First-principles data

According to DFT-r2SCAN, Sc2Se3 (P21/m) has a calculated minimum direct energy gap of 1.375 eV. As measured, Sc2Se3 (Fddd) has a band gap of 2.13 eV.
According to WC, a (112̄0)-oriented SrCuAs surface (P6₃/mmc) (4.2 Å thick film) has a calculated minimum direct energy gap of 1.202 eV.